DFT results

Task: estimate the PBE result for a substitutional Ge impurity at the Al site (next to 2 Ag, 6 Al and 4 Cu) in intermetallic AgCuAl2 (P2/m) (under +2.4% of biaxial strain in the (001) plane (on the ordered crystal's own axes), 25% Ge).
Answer: N(E) within ~0.4 eV of EF 0.341 states/eV per atom

Q: What does PBE give for the neutral H interstitial in CHfNZr (P4/mmm) (32-atom cell)?
A: The N(E) within ~0.4 eV of EF is 0.244 states/eV per atom.

Task: estimate the PBEsol result for the neutral H interstitial in intermetallic W3Ag (Pm-3m) (32-atom cell).
Answer: N(E) within ~0.4 eV of EF 0.540 states/eV per atom

Task: estimate the PBEsol result for a substitutional Se impurity at the P site (5-fold site) in N2P2Sn3 (P21/m) (1 in 8).
Answer: N(E) within ~0.4 eV of EF 0.133 states/eV per atom

Q: What does AM05 give for substitutional Cd in Al (aluminum) (1 in 27)?
A: The N(E) within ~0.4 eV of EF is 0.384 states/eV per atom.

Q: What does PBEsol give for a neutral C-on-B antisite (next to 5 B and 1 C) in B13C2 (R-3m) (30-atom cell) (remark: doubtful: the average over energy may be far from the value at the Fermi level itself, and can even change the other way)?
A: The N(E) within ~0.4 eV of EF is 0.141 states/eV per atom.

Task: estimate the PBE+D3(BJ) result for a substitutional I impurity at the S site (next to 3 Ta) in TaMoS4 (tantalum molybdenum sulfide) (P-6m2) (1 in 16).
Answer: N(E) within ~0.4 eV of EF 0.252 states/eV per atom

Task: estimate the optB88-vdW result for a neutral Sn-on-S antisite defect in shandite Ni3S2Sn2 (28-atom cell).
Answer: N(E) within ~0.4 eV of EF 0.531 states/eV per atom

Q: What does LAK give for δ-molybdenum mononitride (P63mc)?
A: The N(E) within ~0.4 eV of EF is 0.351 states/eV per atom.

Task: estimate the optB88-vdW result for a neutral Al vacancy in AgCuAl (P3m1) (27-atom cell) (remark: doubtful: the k-mesh, or the interpolation on it, may be too coarse).
Answer: N(E) within ~0.4 eV of EF 0.344 states/eV per atom

Q: What does LDA give for a neutral Ge-on-Si antisite defect (site 3 of 3) in C3GeSi3Sn (P3m1) (32-atom cell)?
A: The N(E) within ~0.4 eV of EF is 0.131 states/eV per atom.

Q: What does PBE give for Ni substituting for Li in Li2FeCoP2 (P-4m2) (1 in 8)?
A: The N(E) within ~0.4 eV of EF is 0.310 states/eV per atom.

Task: estimate the PBE+D3(BJ) result for a substitutional Nb impurity at the Sn site in MoS2Se2Sn (P3m1) (1 in 4).
Answer: N(E) within ~0.4 eV of EF 0.264 states/eV per atom

Q: What does rSCAN give for intermetallic YTi2Ga4 (I4/mmm)?
A: The N(E) within ~0.4 eV of EF is 0.727 states/eV per atom.

Q: What does LAK give for GeMoSi7W3 (Pmm2)?
A: The N(E) within ~0.4 eV of EF is 0.097 states/eV per atom.

Q: What does PBEsol give for a substitutional Al impurity at the Si site in Cr3Si (trichromium silicide) (Pm-3n) (1 in 8)?
A: The N(E) within ~0.4 eV of EF is 0.672 states/eV per atom.

Q: What does PBE give for a substitutional La impurity at the Ba site in BaPd2P2 (barium palladium phosphide) (P4/mmm) (25% La)?
A: The N(E) within ~0.4 eV of EF is 0.349 states/eV per atom.

Q: What does r2SCAN give for SrAlSi (strontium aluminum silicide) (P-6m2)?
A: The N(E) within ~0.4 eV of EF is 0.360 states/eV per atom.

Q: What does r2SCAN give for a neutral Ru vacancy in ThRu3B2 (P6/mmm) (36-atom cell)?
A: The N(E) within ~0.4 eV of EF is 0.595 states/eV per atom.

Q: What does PBEsol give for a substitutional Sb impurity at the Sn site in a sheet of HfS2Se2Sn (16.7% Sb) (remark: doubtful)?
A: The N(E) within ~0.4 eV of EF is 0.150 states/eV per atom.

Task: estimate the PBEsol result for intermetallic RhCoPtAl3 (Immm).
Answer: N(E) within ~0.4 eV of EF 0.371 states/eV per atom

Q: What does PBEsol give for a substitutional B impurity at the C site (next to 1 Nb, 3 Ta and 2 Ti) in TiTa2NbC4 (titanium tantalum niobium carbide) (P2/m) (6.25% B)?
A: The N(E) within ~0.4 eV of EF is 0.318 states/eV per atom.

Task: estimate the PBEsol result for C3GePb2SiSn (Pmm2).
Answer: N(E) within ~0.4 eV of EF 0.079 states/eV per atom and energy relative to the composition-weighted average of GeSi3C3Sn and GePb3C3Sn in their Pmm2 forms 67.29 meV/atom

Task: estimate the PBEsol result for O substituting for N (site 3 of 4) in TaW2N3 (P-6m2) (16.7% O).
Answer: N(E) within ~0.4 eV of EF 0.363 states/eV per atom